DFT results

[GW (G0W0 from r2SCAN)] Mo2SSeTe2 (No. 12), nanosheet, 2 layers: calculated bandgap energy = 1.2 eV
[HSE06] MgCdZn2Te4 (No. 160): calculated bandgap energy = 1.8 eV
[HSE06] Hf2Te3 (No. 11), (100) facet, 13.9 Å film (remark: doubtful): calculated bandgap energy = 0.2 eV
[WC] Lu2Rh5B4 (No. 69): calculated bandgap energy = 0.0 eV
[TM] BaPdCuGa (No. 160): calculated bandgap energy = 0.0 eV
[HSE06] CaCuIn (No. 189), (10-10) facet, 12.7 Å film: calculated bandgap energy = 0.0 eV
[DD-RSH-CAM] SnGe2ZnO4 (No. 6): calculated bandgap energy = 2.1 eV
[r²SCAN] SrAuP (No. 109): calculated bandgap energy = 0.0 eV
[HSE12] Hf2ZrSnS8 (No. 12), nanosheet, 2 layers: calculated bandgap energy = 2.1 eV
[HISS] Zr2TiGa2 (No. 127), (100) facet, 10.5 Å film: calculated bandgap energy = 0.0 eV
[HSE12s] SrMgPdGe2 (No. 119), (100) facet, 4.3 Å film: calculated bandgap energy = 0.0 eV
[HISS] ordered Hf0.5Ti0.5Se2 (No. 74), (110) facet, 10.3 Å film: calculated bandgap energy = 1.3 eV
[PBEsol] MgHg2Se3 (No. 44), (100) facet, 8.6 Å film: calculated bandgap energy = 1.1 eV
[PBEsol+D3(BJ)] Rb4BeP2, thin film exposing the (11-20) face, about 9 Å thick (on the ordered crystal's own axes), with Sn for the outermost Be: calculated bandgap energy = 0.2 eV
[HISS+SOC] ordered Ba0.5Ca0.5As (No. 187), (11-20) facet, 11.8 Å film: calculated bandgap energy = 0.4 eV
[PBEsol] HfZrRuRh (No. 216), (110) facet, 6.9 Å film: calculated bandgap energy = 0.0 eV